BN (space group F-43m, cubic), carbon–hydrogen complex (C_N–H_i), charge 0, Cs symmetry; RPBE at r2SCAN's lattice; length of the defect's H-C bond 1.082 angstrom